Calculations on LaPd4Al8 in I4/mmm with r2SCAN meta-GGA yield a G of 75.2 GPa, a modulus of elasticity of 189 GPa, a Poisson's ratio of 0.25, a ρ of 6.04 g cm⁻³, a bulk modulus of 127 GPa and a universal anisotropic index of 0.13.
With r2SCAN meta-GGA, we obtain for PtCu6Au in P4/mmm a G of 64.5 GPa, a modulus of elasticity of 172 GPa, a Poisson's ratio of 0.34, a ρ of 12.6 g cm⁻³, a bulk modulus of 176 GPa and a universal anisotropic index of 0.98.
With r2SCAN meta-GGA, we obtain for Pb2Cu7(AsO4)6 in P-1 a G of 40.1 GPa, a modulus of elasticity of 105 GPa, a Poisson's ratio of 0.30, a ρ of 5.77 g cm⁻³, a bulk modulus of 87.3 GPa and a universal anisotropic index of 0.44.
Calculations on Y2PtAl6Ge4 in R-3m with r2SCAN meta-GGA yield a G of 53.7 GPa, a modulus of elasticity of 134 GPa, a Poisson's ratio of 0.25, a ρ of 5.29 g cm⁻³, a bulk modulus of 88.5 GPa and a universal anisotropic index of 0.20.
Calculations on SrNi2Pt in R-3m with r2SCAN meta-GGA yield a G of 36.4 GPa, a modulus of elasticity of 96.5 GPa, a Poisson's ratio of 0.33, a ρ of 8.55 g cm⁻³, a bulk modulus of 84.2 GPa and a universal anisotropic index of 6.0.
Calculations on ScGaAl2S6 in C2/c with r2SCAN meta-GGA yield a G of 29.7 GPa, a modulus of elasticity of 78.8 GPa, a Poisson's ratio of 0.33, a ρ of 2.95 g cm⁻³, a bulk modulus of 73.7 GPa and a universal anisotropic index of 2.2.
With r2SCAN meta-GGA, we obtain for Ti2RhPt in P4/mmm a G of 83.6 GPa, a modulus of elasticity of 221 GPa, a Poisson's ratio of 0.32, a ρ of 10.9 g cm⁻³, a bulk modulus of 207 GPa and a universal anisotropic index of 0.54.
Calculations on LaMnSb2 in P4/nmm with r²SCAN+rVV10 yield a G of 41.5 GPa, a modulus of elasticity of 103 GPa, a Poisson's ratio of 0.24, a ρ of 6.89 g cm⁻³, a bulk modulus of 65.6 GPa and a universal anisotropic index of 0.15.